Calculated properties

According to r2SCAN+rVV10, Ti$_3$Se$_2$S$_4$ (No. 156) has a formation enthalpy of -1.45 eV/atom.
According to DFT-r2SCAN, Ti6Co7Al16 (Fm-3m) has a formation enthalpy of -0.49 eV/atom.